Calculated properties

orthorhombic SbAsS2F2 (space group No. 31) / r²SCAN+D3(BJ) / density 4.708 g cm⁻³ / average nearest-neighbor distance 2.297 Å / length of lattice vector a 3.641 Å / length of lattice vector b 6.686 Å / unit-cell edge length c 8.659 Å / mean distance d_avg of the 6 nearest atoms from the As site 2.467 Å
FeNiSb (space group P-62m) / r2SCAN (remark: not the ground state) / volume 15.4 Å³/atom
tetragonal HfZr3Cu2 (space group No. 99) / LDA / calculated bandgap energy 0.00 eV
tetragonal Sn2NbTe2 (space group No. 139) / optB88-vdW / density of states within about 0.2 eV of the Fermi energy 0.714 states/eV per atom
tetragonal La2NiCuC (space group No. 123) / r²SCAN+rVV10 / E_f -0.21 eV/atom
tetragonal MgNbPt2 (space group No. 123) / LDA / c33 262.0 GPa / c44 126.7 GPa / νH 0.274 / polycrystalline P-wave velocity 4.866 km/s / polycrystalline transverse sound velocity 2.715 km/s / elastic Debye temperature θD 363.1 K
monoclinic GaAlB2P4 (space group No. 8) / PET-MAD-S 1.6 (machine-learned potential) / volume 15.6 Å³/atom
Zn3MoO6 (space group R3), -1% biaxial strain in the (0001) plane / PBEsol / E_strain 1.911 meV/atom / avg. in-plane stress (+ = tension) -2.909 GPa
tetragonal Fr2AgCl5 (space group No. 123) / PBEsol / volume 33.5 Å³/atom
MgHg4S4Se (space group R3m), +0.8% biaxial strain in the (0001) plane / CHGNet 0.3.0 (machine-learned potential) / volume 27.2 Å³/atom
tetragonal Ag4SSe (space group No. 99) / r²SCAN+D3(BJ) / calculated bandgap energy 0.48 eV
cubic Sc3AlN4 (space group No. 221), +3% biaxial strain in the (001) plane / HSE12s / calculated smallest valence-to-conduction band gap at the same k-point 1.588 eV